According to r2SCAN, Ag7AuAl6 (space group Amm2) has a density of electronic states g(E) within roughly 0.4 eV on either side of the Fermi level of 0.236 states/eV per atom. At the SevenNet-l3i5 (machine-learned potential) level, orthorhombic CaO$_{4}$Ti$_{2}$ (space group Cmcm, No. 63) shows a bulk elastic modulus of 175 GPa. At the HSE06 level, a (11$\bar{2}$0)-oriented trigonal Au$_{2}$NiSb$_{6}$ surface (space group P$\bar{3}$1m, No. 162) (slab thickness = 6.8 Å) shows an ionisation energy of 5.0 eV. According to HISS, a (100)-oriented orthorhombic B$_{2}$NP surface (space group Pmn2$_{1}$, No. 31) (slab thickness = 10.0 Å) has an ionisation energy of 6.1 eV. At the r2SCAN level, $\mathrm{Fe_{Pd}}$ (site 2 of 2) in D022 InPd$_{3}$ (1-in-24 replacement) (remark: doubtful) shows a substitution energy E$_{sub}$ of 0.9 eV. According to HSE06, tetragonal NbW$_{7}$ (space group P4/mmm, No. 123) has a density of electronic states g(E) within roughly 0.4 eV on either side of the Fermi level of 0.303 states/eV per atom. According to r2SCAN+D3(BJ)-ATM, cubic BNb$_{2}$Ru$_{6}$ (space group Fm$\bar{3}$m, No. 225) has a formation energy per atom of -0.3 eV atom⁻¹. According to rVV10, an isolated sheet of triclinic HgO$_{3}$V (space group P$\bar{1}$, No. 2) (layer count 2) has an ionisation energy of 7.8 eV. At the vdW-DF3-opt2 level, a (10$\bar{1}$0)-oriented trigonal C$_{2}$Hf$_{3}$N surface (space group P$\bar{3}$m1, No. 164) (slab thickness = 8.4 Å) shows a density of electronic states g(E) within roughly 0.2 eV on either side of the Fermi level of 0.562 states/eV per atom. At the AM05 level, As substituting for P in Ba4GeP (space group P4/mmm) (1 in 4) shows a density of electronic states g(E) within roughly 0.4 eV on either side of the Fermi level of 0.622 states/eV per atom. According to r2SCAN, $\mathrm{V_{Sb}}^{0}$ (site 6 of 6) in orthorhombic Ga$_{7}$InSb$_{8}$ (space group Pmm2, No. 25) (32-atom supercell) has a computed ε(lowest unoccupied) − ε(highest occupied) of 0.000 eV. At the PBEsol level, Pb4Sn4S4TeSe3 (space group Cm) shows a formation energy per atom of -0.5 eV atom⁻¹. According to PET-MAD-S 1.6 (machine-learned potential), hexagonal CuYZn (space group P$\bar{6}$2m, No. 189) has a formation energy per atom of -0.4 eV atom⁻¹. According to PBEsol, $\mathrm{Ge_{Ag}}$ in α-silver gallate (space group R$\bar{3}$m, No. 166) (1-in-7 replacement) (remark: doubtful) has a total magnetization of the cell of 0.480 μB and a largest local magnetic moment (spin contribution) of 0.070 μB. According to PET-OMat-S (machine-learned potential), $\mathrm{Pd_{Pt}}$ (4-fold site) in orthorhombic MnPt$_{3}$Si$_{4}$Sr$_{2}$ (space group C222, No. 21) (1-in-9 replacement) has a substitution energy E$_{sub}$ of 0.5 eV. According to PBEsol+DMFT, $\mathrm{Hg_{Na}}$ (7-fold site) in monoclinic sodium hexafluorovanadate(III) (8.33% Hg-doped) has a maximum PM-phase persistent d-shell moment of 1.960 μB and a largest unscreened (instantaneous) d-shell local moment of 2.096 μB.